Calculated properties

- tetragonal Li2CdSiTe4 in I-4, +6.75% shear deformation between [100] and [001]: DFT (PBEsol) hole mass (harmonic mean over directions) 0.399 m_e
- MoNbN2 in P-6m2: DFT (PBE) lattice constant a 2.958 Å, lattice constant c 5.505 Å, density 8.634 g/cm³, mean distance to the nearest neighbour 2.186 Å